{"formula": "wurtzite Al0.67Sc0.33N(0001) thin-film capacitor with its top and bottom Mo(110) electrodes shorted together", "case": "8 cation planes thick, ordered alloy with zigzag chains of the rarer cation, bcc Mo strained to fit the film, abrupt single-domain model, with Sc in place of all the outermost cations at its top interface, polarized toward the top interface, planes counted from the interface that the polarization points away from", "xc": "r2SCAN+rVV10", "remark": "not checked against measurements", "average Bader charge of the cations in cation plane 1 [e]": 2.18, "average Bader charge of the cations in cation plane 2 [e]": 2.22, "average Bader charge of the cations in cation plane 3 [e]": 2.22, "average Bader charge of the cations in cation plane 4 [e]": 2.22, "average Bader charge of the cations in cation plane 5 [e]": 2.22, "average Bader charge of the cations in cation plane 6 [e]": 2.22}